Simulation summary

According to PBE+D3, an atomically thin sheet of AlBN2 (remark: doubtful: the cell and its end members may not have kept one structure) has a mixing enthalpy ΔH_mix with respect to BN and AlN in the same 2D structure of 287.3 meV/atom. According to rVV10, a sheet of Al3BN4 (remark: doubtful: it includes the strain energy of another functional's geometry) has a mixing enthalpy ΔH_mix with respect to BN and AlN in the same 2D structure of 196.2 meV/atom.